RhCu₂ in I4/mmm; GGA-PBEsol; room-temperature resistivity 10.6 μΩ cm
IrRhZnSi in F4̄3m; r²SCAN; room-temperature resistivity 15.2 μΩ cm